Computed values

r2SCAN+SOC run on orthorhombic RuB2, Nb replacing Ru, substitution level 1/8 finished: substitution energy E_sub = -0.3 eV
HSE12 run on MgTe, (010)-cut slab, approx. thickness 14 Å, S instead of the outermost Te finished: conduction band minimum below the vacuum level = 3.1 eV
r²SCAN run on cubic TiRuNiAl (F-43m), neutral antisite Al on the Ru sublattice, relative to the pure elements, supercell of 32 atoms finished: formation enthalpy = 1.5 eV
r²SCAN run on Au8CuGe2 (C2/m), neutral Cu interstitial, 33-atom cell (remark: doubtful: the cells may differ in a second way, such as a distortion that only some of them made, so their differences needn't come from the stated change) finished: density of states within about 0.4 eV of the Fermi energy = 0.294 states/eV per atom
r²SCAN run on tetragonal TaVW4Mo2 (P-4m2), Zr replacing Ta, substitution level 1/4 finished: density of states within about 0.4 eV of the Fermi energy = 0.462 states/eV per atom
HSE run on (110) tetragonal Zr2TiNb2N5 surface (I4mm), 8.8 Å thick film finished: density of states within about 0.2 eV of the Fermi energy = 0.248 states/eV per atom
HSE run on tetragonal Y2ScZn (P4mm), Lu replacing Y (next to 1 Sc, 8 Y and 4 Zn), substitution level 1/16 finished: substitution energy E_sub = 0.0 eV
SG4 run on CdNb2O6 (Amm2) finished: Voigt–Reuss–Hill shear modulus = 11.16 GPa, E_Hill = 31.33 GPa, frequency of the highest optical mode at Γ in the computed cell = 979.4 cm-1, Poisson's ratio νH in the Hill approximation = 0.403, longitudinal sound velocity vl (polycrystalline) = 4.306 km s⁻¹, transverse wave speed cT in a polycrystalline solid = 1.733 km s⁻¹
LDA run on (11-20) hexagonal ordered MnCoSi0.5Ge0.5 surface (P-6m2), 7.9 Å thick film finished: theoretical band gap = 0.0 eV
r²SCAN run on monoclinic In6As5Sb (C2), neutral antisite In on the As sublattice (site 4 of 5), 36-atom supercell (remark: doubtful: the moment doesn't fit the electron count, so bands are partly filled on this k-mesh) finished: net μ_spin per cell = 0.506 μ_B, max. atomic spin moment ms = 0.077 μ_B
GGA-PBEsol run on monoclinic AgCu9 (C2/m) finished: cell volume per atom = 12 Å³/atom
GGA-PBEsol run on La2Pt4Ga3Al (P-4m2) finished: density of states within about 0.4 eV of the Fermi energy = 0.657 states/eV per atom
OFR2 run on orthorhombic WTe2 (Pnma) finished: density of states within about 0.4 eV of the Fermi energy = 0.254 states/eV per atom
MACE-MPA-0 (machine-learned potential) run on (10-10) rhombohedral BaRh2Sb surface (R-3m), 3.9 Å thick film finished: surface energy γ = 0.9 J/m²
PET-OMat-S (machine-learned potential) run on LaRhSi2 (P21/m) (remark: without LO-TO splitting) finished: top zone-centre optical mode = 382 cm-1
HSE run on Rb2HgGeSe4, (001) film, about 14 Å thick (on the ordered crystal's own axes), with Te for the outermost Se (remark: doubtful: the cells may differ in a second way, such as a distortion that only some of them made, so their differences needn't come from the stated change) finished: conduction band minimum below the vacuum level = 3.4 eV
r2SCAN+rVV10+SOC run on monoclinic HfTaS2Se2 (C2/m), 2D sheet, 4L finished: WF = 5.1 eV
GGA-PBEsol run on MgLa2Rh4Si3 (P-4m2), neutral Si vacancy (5-fold site), 30-atom cell finished: density of states within about 0.4 eV of the Fermi energy = 0.554 states/eV per atom
HSE run on (010) monoclinic PbCd2SeTe2 surface (Cm), 11.3 Å thick film finished: IP = 5.3 eV
r²SCAN run on spinel Co2GeO4, neutral antisite Co on the Ge sublattice, relative to the pure elements, supercell of 28 atoms (remark: doubtful: the run may have ended in a false, metastable or unconverged electronic or spin state) finished: formation enthalpy = 1.4 eV
HSE run on orthorhombic Ba2VN3 (Cmce), As replacing N (site 2 of 3), substitution level 1/12 finished: theoretical largest gap near EF = 2.012 eV, theoretical E_LUMO − E_HOMO = 2.012 eV
LDA run on tetragonal WPt4Cu3 (I4/mmm) (remark: doubtful: it includes the strain energy of another functional's geometry) finished: formation energy per atom = -0.2 eV per atom
HSE run on In2AlPSb2 (I-4m2), Pb substituting for Al, 1 in 5 (remark: doubtful) finished: theoretical largest gap near EF = 0.381 eV
TM run on CaAg2S2 (P-3m1), (10-11) surface, 9.5 Å film (remark: doubtful: it includes the strain energy of another functional's geometry) finished: surface energy γ = 0.5 J/m²
HSE run on (110) monoclinic Sr4RhAg2 surface (C2/m), 13.2 Å thick film (remark: doubtful: it includes the strain energy of another functional's geometry) finished: surface energy γ = 0.6 J/m²
SevenNet-l3i5 (machine-learned potential) run on Pt3NiCuAl3 (R3), Li substituting for Ni, 1 in 4 finished: substitution energy E_sub = 0.0 eV
GGA-PBEsol run on (10-10) hexagonal NbNi2 surface (P63/mmc), 8.2 Å thick film finished: density of states within about 0.2 eV of the Fermi energy = 1.353 states/eV per atom
HISS run on (11-20) rhombohedral BaNi3 surface (R-3m), 4.1 Å thick film finished: net magnetic moment μ = 0.7 μ_B/atom
BEEF-vdW run on trigonal CdSb2 (P-3m1) finished: density of states within about 0.4 eV of the Fermi energy = 0.453 states/eV per atom
HSE run on Mg5AgSn4 (P4/mmm), (110) surface, 4.7 Å film finished: theoretical band gap = 0.0 eV
SevenNet-l3i5 (machine-learned potential) run on trigonal AsP (P3m1), neutral missing P atom, supercell size: 36 atoms, chemical potential limit: As-rich (remark: doubtful: it includes the strain energy of another functional's geometry) finished: formation enthalpy = 1.2 eV
HISS run on (10-10) hexagonal La3ZnAl3Si2 surface (P-62m), 18.7 Å thick film finished: theoretical band gap = 0.0 eV